First-principles data

Formula	Symmetry	Functional	Bulk modulus B0 [GPa]	observed
tetragonal As4InSc2Y	I4/mmm	DFT-PBEsol	82	-
body-centered cubic columbium	-	DFT-PBEsol	186	bulk modulus 169 GPa (bcc)